Simulation summary

| compound | symmetry | method | result |
|---|---|---|---|
| Al4CoPt | I422, no. 97 | r2SCAN meta-GGA | average DOS within approximately ±0.4 eV of the Fermi level 0.457 states/eV per atom |
| thortveitite-type Y2Si2O7 | - | DFT (PBEsol) | hole effective mass mh* harmonically averaged over directions 2.500 m_0 |